Calculated properties

WReO6 (P4/mmm); PET-MAD-S 1.6 (machine-learned potential) (remark: without LO-TO splitting); top zone-centre optical mode 898 cm^-1
marcasite-type OsAs₂, (010) plane strained biaxially by +0.5%; DFT (LDA) (remark: without LO-TO splitting); top zone-centre optical mode 322 cm^-1